Simulation summary

r²SCAN predicts that beta-MnNi has a compression modulus of 151 GPa. r²SCAN+rVV10 gives Bi32Cu23EuLa23Zn (P1, No. 1) a compression modulus of 69 GPa. r²SCAN gives V2O4(SeO3) (P212121) a compression modulus of 26 GPa. r²SCAN+rVV10 gives GaLa3Te2 (Fddd, No. 70) a compression modulus of 54 GPa. r²SCAN gives Lu8Zr7N6 (R3m) a compression modulus of 114 GPa. r²SCAN+rVV10 gives K2MgBr4 (I4/mmm) a compression modulus of 22 GPa. r²SCAN+U+rVV10 gives CoHPO3·H2O (Pca2_1, No. 29) a compression modulus of 54 GPa. r²SCAN gives SiW3Zr2 (P6_3/mmc, No. 194) a compression modulus of 203 GPa. r²SCAN+rVV10 predicts that Ga2O5S2SrY2 (I4/mmm, No. 139) has a compression modulus of 144 GPa. r²SCAN+U+rVV10 predicts that Ag2C2MnO6 (R-3, No. 148) has a compression modulus of 95 GPa. r²SCAN gives Ag6As6GdNaO24Sr4 (P1, No. 1) a compression modulus of 74 GPa. r²SCAN+rVV10 predicts that GaTe3Th (R-3, No. 148) has a compression modulus of 23 GPa. r²SCAN gives As4Hf3Pd4 (Pm, No. 6) a compression modulus of 137 GPa. r²SCAN predicts that ZrTaBe2Si2 (P-3m1) has a compression modulus of 166 GPa. r²SCAN gives CuAl7Ta16O48 (Cmmm) a compression modulus of 243 GPa. r²SCAN predicts that Au5CuPt3 (P31m, No. 157) has a compression modulus of 192 GPa. LDA predicts that ZrZn3Al2 (P4/mmm) has a compression modulus of 111 GPa. r²SCAN gives O6Rb2SrTi2 (I4/mmm, No. 139) a compression modulus of 79 GPa. r²SCAN+rVV10 gives La2YO3 (P-3m1) a compression modulus of 140 GPa. r²SCAN+rVV10 predicts that TaSiTe (P4/nmm) has a compression modulus of 60 GPa. r²SCAN+rVV10 gives CsO4RbSc2 (P4mm, No. 99) a compression modulus of 61 GPa. r²SCAN+rVV10 predicts that BaCu2Te2 (Pnma) has a compression modulus of 55 GPa. PBEsol predicts that YHf6N9 (R-3) has a compression modulus of 165 GPa. PBEsol gives HfMgPd (P4/nmm, No. 129) a compression modulus of 91 GPa. r²SCAN gives IrMo8O32Sc7 (C2/m, No. 12) a compression modulus of 222 GPa. r²SCAN predicts that As3BaRh6Si (P-6m2, No. 187) has a compression modulus of 178 GPa. r²SCAN+rVV10 gives KNbSe2 (P6_3/mmc, No. 194) a compression modulus of 67 GPa. r²SCAN gives BaLi2S2 (I4/mmm, No. 139) a compression modulus of 47 GPa. r²SCAN gives VMo3O8 (P1) a compression modulus of 253 GPa. r²SCAN predicts that ordered Ta4Se0.5S0.5 (Cm, No. 8) has a compression modulus of 144 GPa. r²SCAN predicts that Cd8InMn3Ni9 (Pm, No. 6) has a compression modulus of 45 GPa. r²SCAN predicts that MoP2S (P-1) has a compression modulus of 80 GPa.